DFT results

1. Zn3HgSe2Te2 [Pm, monoclinic]: HSE06 computed bandgap 1.08 eV
2. HfPbO2S [P4/mmm, tetragonal]: PET-OMAD-S (machine-learned potential) volume per atom 17.0 Å³ per atom